{"compound": "wurtzite ZnO", "system": "Li_Zn–N_O complex", "method": "HSE", "remark": "a level of Li_Zn(0) may be missing; Li_Zn probably holds its hole too weakly here", "binding energy (positive = bound) for neutral defects [eV]": 1.07}
{"compound": "corundum (Al2O3)", "system": "Zn_Al–H_i complex", "method": "HSE", "binding energy (positive = bound) for Fermi level at the valence band maximum [eV]": 0.24, "binding energy (positive = bound) for Fermi level in the middle of the gap [eV]": 0.89, "binding energy (positive = bound) for Fermi level at the conduction band minimum [eV]": -0.20, "binding energy (positive = bound) for neutral defects [eV]": 5.94}
{"compound": "monoclinic ZrO2", "space_group": "No. 14", "system": "Sc_Zr–Si_Zr complex", "method": "r²SCAN", "remark": "some electrons of Sc_Zr–Si_Zr(-3) may be the host's own; some electrons of Si_Zr(-2) may be the host's own", "binding energy (positive = bound) for Sc_Zr^- + Si_Zr^2- -> (Sc_Zr-Si_Zr)^3- [eV]": -0.09}
{"compound": "orthorhombic hafnium oxide (HfO2)", "space_group": "No. 29", "system": "La_Hf–La_Hf complex", "method": "r²SCAN", "remark": "the host may rearrange around La_Hf–La_Hf(+1); the host may rearrange around La_Hf(+1)", "binding energy (positive = bound) for La_Hf^0 + La_Hf^+ -> (La_Hf-La_Hf)^+ [eV]": 0.07}
{"compound": "monoclinic indium gallium zinc oxide (InGaZnO4)", "space_group": "No. 10", "system": "Al_Ga–H_i complex, an ordered alloy", "method": "PBE0", "binding energy (positive = bound) for Al_Ga^0 + H_i^+ -> (Al_Ga-H_i)^+ [eV]": 0.03}
{"compound": "monoclinic hafnium zirconium oxide (HfZrO4)", "space_group": "No. 7", "system": "Sc_Hf–Ti_Hf complex, an ordered alloy", "method": "HSE", "remark": "the host may rearrange around Sc_Hf–Ti_Hf(+2); the host may rearrange around Sc_Hf(+1)", "binding energy (positive = bound) for Sc_Hf^+ + Ti_Hf^+ -> (Sc_Hf-Ti_Hf)^2+ [eV]": 0.02}
{"compound": "quartz (SiO2)", "space_group": "No. 154", "system": "As_Si–F_i complex", "method": "HSE", "remark": "F_i(+1) can rearrange into a lower defect; F_i can rearrange into a lower defect", "binding energy (positive = bound) for Fermi level at the valence band maximum [eV]": -0.87}
{"compound": "wurtzite GaN", "system": "Cd_Ga–F_i complex", "method": "r²SCAN", "remark": "Cd_Ga–F_i can rearrange into a lower defect; F_i can rearrange into a lower defect", "binding energy (positive = bound) for Cd_Ga^- + F_i^+ -> (Cd_Ga-F_i)^0 [eV]": 0.84, "binding energy (positive = bound) for Cd_Ga^- + F_i^0 -> (Cd_Ga-F_i)^- [eV]": 0.48, "binding energy (positive = bound) for Cd_Ga^- + F_i^- -> (Cd_Ga-F_i)^2- [eV]": -0.14}
{"compound": "diamond cubic Si", "space_group": "Fd-3m", "system": "In on Si's site next to interstitial Na", "method": "HSE", "binding energy (positive = bound) for In_Si^- + Na_i^+ -> (In_Si-Na_i)^0 [eV]": 0.67}
{"compound": "beta-Ga2O3", "space_group": "C2/m", "system": "Si on Ga's site next to Si on Ga's site", "method": "HSE", "binding energy (positive = bound) for Si_Ga^+ + Si_Ga^+ -> (Si_Ga-Si_Ga)^2+ [eV]": -0.30}
{"compound": "4H-SiC", "space_group": "No. 186", "system": "B_C–Cl_C complex", "method": "HSE", "binding energy (positive = bound) for B_C^- + Cl_C^3+ -> (B_C-Cl_C)^2+ [eV]": 1.46, "binding energy (positive = bound) for B_C^- + Cl_C^2+ -> (B_C-Cl_C)^+ [eV]": 1.10, "binding energy (positive = bound) for B_C^- + Cl_C^+ -> (B_C-Cl_C)^0 [eV]": 0.81, "binding energy (positive = bound) for B_C^- + Cl_C^0 -> (B_C-Cl_C)^- [eV]": 0.42, "binding energy (positive = bound) for B_C^- + Cl_C^- -> (B_C-Cl_C)^2- [eV]": 0.13}